Simulation summary

V2PdAgS4 (space group P-3m1) by PET-MAD-S 1.6 (machine-learned potential) => compression modulus 101 GPa
ordered Mg₃Ga₀.₅Al₀.₅ (space group P4/mmm) by PET-MAD-S 1.6 (machine-learned potential) => compression modulus 44 GPa
ordered In₀.₅Ga₀.₅S (space group P3m1) by rVV10 => compression modulus 33 GPa
Ta4CP (space group C2/m) by SevenNet-0 (machine-learned potential) (remark: doubtful: it relaxed to a cell whose proportions differ from the given one's by over 8%) => compression modulus 148 GPa
Bi₂Sb₂S₃ (space group R3̄m) by r2SCAN+D3(BJ) => compression modulus 35 GPa
ordered Sn₀.₅Ge₂.₅C (space group R3m) by PET-MAD-S 1.6 (machine-learned potential) => compression modulus 80 GPa
Bi₂S₂Se (space group R3m) by MACE-MPA-0+D3(BJ) (machine-learned potential) => compression modulus 41 GPa
Cu₂AgBr₄ (space group I4̄) by GGA-PBEsol => compression modulus 19 GPa
Pb₂CGe (space group P4̄m2) by GGA-PBEsol => compression modulus 58 GPa
Al₂Ni₃Ca (space group P6/mmm) by LDA => compression modulus 130 GPa
Cu₂PtLiTi₈ (space group C2/m) by MACE-MPA-0 (machine-learned potential) => compression modulus 128 GPa
MgSc2SnN4 (space group I-42m) by HSE12s => compression modulus 146 GPa
GaB₂NAs₂ (space group P3m1) by GGA-PBEsol => compression modulus 142 GPa
Co₄Sc₂BCSi₂ (space group Amm2) by HSE => compression modulus 209 GPa
AlGaBAs₃ (space group P3m1) by GGA-PBEsol => compression modulus 82 GPa
MnNiIrSn (space group Pmmm) by MACE-MPA-0 (machine-learned potential) => compression modulus 163 GPa
SnGa₄ (space group C2/m) by r²SCAN => compression modulus 52 GPa
ordered Hf₀.₇₅Zr₀.₂₅H₂ (space group I4/mmm) by GGA-PBEsol => compression modulus 153 GPa
ordered ScTe₁.₇₅Se₀.₂₅ (space group Cm) by r²SCAN => compression modulus 54 GPa
TeAsI (space group P3m1) by PET-MAD-S 1.6+D3(BJ) (machine-learned potential) => compression modulus 23 GPa
Al₅Ag₃ (space group Cmm2) by GGA-PBEsol => compression modulus 99 GPa
W₃Ge₄ (space group I4/mmm) by GGA-PBEsol => compression modulus 209 GPa
InGe₂Sb (space group I4̄2d) by GGA-PBEsol => compression modulus 49 GPa
GaZnY (space group P6₃mc) by HSE => compression modulus 77 GPa